Computed values

At the optB88-vdW on rev-vdW-DF2 geometries level, an ordered monolayer of the phosphonic acid C2H7O3P (R-PO(OH)2 → RPO3H* + H*, R = ethyl, H* on a surface anion) on bare GaN(10-10) (remark: not checked against measurements; a small difference, which magnifies errors; at one density or more, protons moved, so the layer isn't quite the equation's product) shows a reaction energy per additional molecule as coverage goes from 2.43 to 3.04 nm⁻² (negative if favourable) of -6.0 eV and a reaction energy per additional molecule as coverage goes from 3.04 to 4.06 nm⁻² (negative if favourable) of -1.9 eV.
At the r²SCAN+rVV10 on rev-vdW-DF2 geometries level, an ordered monolayer of the phosphonic acid C11H26NO3P (R-PO(OH)2 → RPO3H* + ½ H2, R = 11-aminoundecyl) on bare NiAl(110) (remark: not checked against measurements; a small difference, which magnifies errors) shows a reaction energy per additional molecule as coverage goes from 3.46 to 4.33 nm⁻² (negative if favourable) of -3.8 eV.